unsupported (011) nanosheet comprising 8 cationic layers of orthorhombic Pca21-HfO2, c as the polar axis, 3 surface oxygen exchanged one-for-one for NH on each side per 37 Å² cell by r²SCAN+rVV10 (remark: not checked against measurements; it may have no barrier to the lower form; only metastable) -> relative change in interlayer spacing from the bulk value for cation layers 5 and 6 (layer 1 at the positive face of the polarisation) -0.5 %, relative change in interlayer spacing from the bulk value for cation layers 6 and 7 (layer 1 at the positive face of the polarisation) 5.8 %